Simulation summary

At the LDA level, the (110) facet of B1 scandium monosulfide (3.6-Å-thick slab) (remark: doubtful: it includes the strain energy of another functional's geometry) shows a surface energy σ of 1.29 J m⁻². According to PET-OMAD-S (machine-learned potential), the (100) facet of tetragonal LaSbTe in P4/nmm, #129 (6.6-Å-thick slab) has a surface energy σ of 0.76 J m⁻². According to PBEsol, the (110) facet of B2 CoGa in Pm-3m, #221 (6.1-Å-thick slab) (remark: doubtful: it includes the strain energy of another functional's geometry) has a surface energy σ of 1.85 J m⁻². At the r²SCAN level, the (010) surface of CoNiSi2 in Pmn21 (5.2 Å film) shows a surface energy σ of 2.77 J m⁻². According to PBE, the (101) facet of tetragonal cupric oxide (CuO) in P4_2/mmc, #131 (5.0-Å-thick slab) has a surface energy σ of 0.69 J m⁻². According to PBEsol, the (100) facet of alpha-PtTi (9.3-Å-thick slab) (remark: doubtful: it includes the strain energy of another functional's geometry) has a surface energy σ of 2.14 J m⁻². According to PBEsol, the (11-20) surface of In5P3Sb2 in R3m (4.3 Å film) has a surface energy σ of 0.41 J m⁻². At the PBE level, the (11-20) facet of trigonal Ge2Pb3Si in P3m1, #156 (9.0-Å-thick slab) shows a surface energy σ of 0.52 J m⁻². According to PBE, the (11-20) surface of MgAu2TiGe2 in R3m (8.6 Å film) (remark: doubtful: it includes the strain energy of another functional's geometry) has a surface energy σ of 1.21 J m⁻². At the r²SCAN level, the (001) facet of orthorhombic Hf2MgO5 in Cmcm, #63 (10.5-Å-thick slab) (remark: doubtful: it includes the strain energy of another functional's geometry) shows a surface energy σ of 1.93 J m⁻². According to PBE+D3(BJ), the (10-11) surface of trigonal Te in P3121 (8.4 Å film) (remark: doubtful: it includes the strain energy of another functional's geometry) has a surface energy σ of 0.77 J m⁻². At the LDA level, the (11-20) facet of hexagonal iron selenide (3.8-Å-thick slab) (remark: doubtful: it includes the strain energy of another functional's geometry) shows a surface energy σ of 0.78 J m⁻². According to PET-OMat-S (machine-learned potential), the (11-20) facet of rhombohedral AsGaInP in R3m, #160 (8.3-Å-thick slab) has a surface energy σ of 0.55 J m⁻². According to PBE, the (11-20) facet of rhombohedral AsIn2P in R-3m, #166 (7.8-Å-thick slab) (remark: doubtful: it includes the strain energy of another functional's geometry) has a surface energy σ of 0.47 J m⁻². According to PBEsol, the (110) surface of Heusler MnNi2Ge in Fm-3m (8.2 Å film) (remark: doubtful: it includes the strain energy of another functional's geometry) has a surface energy σ of 1.64 J m⁻². According to LAK, the (11-20) facet of trigonal AlGaNP in P3m1, #156 (3.5-Å-thick slab) (remark: doubtful: it includes the strain energy of another functional's geometry) has a surface energy σ of 0.40 J m⁻².